DFT-HSE06 predicts that Os on the Si site in β-silicon nitride (overall spin moment 0 μB when the defect charge is 0, 1 μB when it is -1) (remark: such values missed their lab check) has a relaxation energy (charge 0, from the geometry of charge -1) of 0.83 eV, a Huang Rhys factor (charge 0, from the geometry of charge -1) of 20, an effective phonon energy (charge 0, along the 0/-1 configuration coordinate) of 35 meV, a relaxation energy (charge -1, from the geometry of charge 0) of 0.81 eV, a Huang Rhys factor (charge -1, from the geometry of charge 0) of 19 and an effective phonon energy (charge -1, along the 0/-1 configuration coordinate) of 34 meV.

DFT-r2SCAN gives the exchange of a solute Ga atom with a neighboring Cu vacancy in copper [Fm$\bar{3}$m] (jump distance 2.53 Å, fractional displacement (0, 0.5, 0.5)) (remark: not checked against measurements) an energy barrier of 0.56 eV.

ωB97M-V//PBE0-D3(BJ) predicts that the gas-phase reaction Se(NMe2)2 → SeH(NMe2) + MeN=CH2 (remark: not checked against measurements) has a reaction enthalpy at 298 K of 52.8 kJ/mol, a Gibbs energy of reaction at 298 K and 1 bar of 0.0 kJ/mol, a Gibbs energy of reaction at 500 K and 1 bar of -38 kJ/mol and a Gibbs energy of reaction at 700 K and 1 bar of -74 kJ/mol.

r2SCAN+rVV10//rev-vdW-DF2 gives RuCl(CO)(ads) → RuCl(ads) + CO(ads) on Ru(0001) (remark: this method puts whole depositions too far uphill) a reaction energy (each species adsorbed separately) of 0.08 eV.

scalar-relativistic LDA predicts that an isolated pair of neutral O and Re atoms (lowest electronic state found, relative to the separate atoms) (remark: not checked against measurements; lacks spin-orbit coupling, which matters here) has an interaction energy (0.8 Å apart) of 142.0 eV, an interaction energy (0.9 Å apart) of 77.85 eV, an interaction energy (1 Å apart) of 41.50 eV, an interaction energy (1.1 Å apart) of 19.76 eV, an interaction energy (1.2 Å apart) of 6.726 eV and an interaction energy (1.3 Å apart) of -0.847 eV.

HSE06-D3(BJ)//r2SCAN+rVV10 predicts that the reaction Ge2H6(g) + H* → GeH3* + GeH4(g) (exchange with a surface group; the molecule's Ge atom gives one of its own H atoms to the leaving group, and takes the surface's) at a surface Si atom on hydrogen-passivated silicon (001) 2×1 surface at +3.0% strain parallel to the surface (surface cell area 2.51 nm²) (remark: not checked against measurements) has an activation barrier (from the adsorbed state) of 1.72 eV, a transition-state energy (relative to the separated reactants) of 1.15 eV, a reverse barrier (from the adsorbed products) of 1.64 eV and an overall barrier (largest rise from any state to a later one, desorption included) of 1.72 eV.

r2SCAN+rVV10 predicts that SiH$_3$/H/Si$_{0.5}$Ge$_{0.5}$(100)-(2×1) with 1 ML H, i.e. one H per surface dimer atom (non-dissociative adsorption, θ = 0.82 nm⁻²) (remark: one random arrangement of the alloy; at best metastable, as a reacted form is lower in r2SCAN+rVV10; a bond of the surface opens) has a shortest bond from adsorbate Si to surface Si of 2.35 Å and a largest change in Si-H bond length on adsorption of 0.009 Å.

ωB97M-V/C-PCM//B3LYP-D4 gives the aqueous cleavage of the In-O bond of In(OH)2(H2O)-OSn(OH)3 (a cluster model of an oxide of In, Ga, Zn or Sn, such as IGZO or ITO) by F⁻ (3 additional explicit waters, etchant concentration 1 mol/L, via initial coordination of the entering group to the metal) (remark: this method missed its lab check; includes the metal's uptake of water; the metal may hold too few waters; forms with a further bridge, which can be much lower, were left out) a Gibbs energy of the reactant complex relative to the separated reactants (25 °C) of -105.0 kJ/mol, a Gibbs energy of the first transition state relative to the separated reactants (In-F forms, 25 °C) of -84.5 kJ/mol, a Gibbs energy of the intermediate relative to the separated reactants (with the bond whole and a new group other than water on the metal, 25 °C) of -127.2 kJ/mol, a Gibbs energy of the second transition state relative to the separated reactants (In-O breaks, 25 °C) of -92.2 kJ/mol and a Gibbs energy of the product complex relative to the separated reactants (25 °C) of -102.3 kJ/mol.

DFT-r2SCAN gives a Ga atom (bonded to 4 O; 2.72 Å from the defect) at an O vacancy holding two H (charge 0; as two H on metals; the missing O was bonded to 1 In and 3 Zn; nearest metals Zn at 1.9 Å, Zn at 2.1 Å, Zn at 2.3 Å, In at 2.6 Å and Zn at 3.1 Å) in amorphous multicomponent oxide with In, Ga and Zn cations in a mole ratio of 1:1:4 (remark: not checked against measurements; a learned potential made the glass; with the core hole its sign may differ) an initial-state Ga 1s binding-energy shift (relative to its element's mean in the defect-free film) of -0.21 eV and an initial-state Ga 1s binding-energy shift (relative to the same atom without the defect) of 0.04 eV.

B3LYP-D4/C-PCM predicts that the first transition state in the aqueous cleavage of the Ga-O bond of Ga(OH)2(H2O)-OSn(OH)3 (a cluster model of an oxide of In, Ga, Zn or Sn, such as IGZO or ITO) by H3PO4 (3 further explicit waters, etchant at 1 mol/L, a path on which the metal first binds the new group; at this point: Ga-O forms and H transfer) has a Ga-O distance (bond to the leaving group) of 1.900 Å, a magnitude of the imaginary frequency of 82 cm-1, a Ga-O distance (forming bond) of 2.669 Å and an angle between the forming bond and the bond to the leaving group of 71 degrees.

ωB97M-V/C-PCM//B3LYP-D4 predicts that the reaction HCl + SiF$_2$(OH)(OSiH$_3$) → SiH$_3$(OH) + SiF$_2$Cl(OH) in aqueous solution (pure water as a continuum only, non-dissociated solutes at 1 mol/L) (remark: checked against only a few measurements) has a Gibbs energy of reaction at 25 °C of 32.4 kJ/mol.

DFT-r2SCAN gives an In atom (bonded to 5 O; 3.79 Å from the defect) at interstitial H (charge -1; as a hydroxyl; nearest metals Ga at 2.5 Å, In at 2.6 Å, In at 2.9 Å, Ga at 3.0 Å and In at 3.1 Å) in amorphous In-Ga-O with In:Ga = 3:1 (remark: such values missed their lab check, which had only other elements; a learned potential made the glass; metals trap two of the electrons, and in HSE06 such forms are almost never as stable as charge +1) a quadrupole coupling C_Q of ¹¹⁵In of 135 MHz and a field-gradient asymmetry η of 0.26.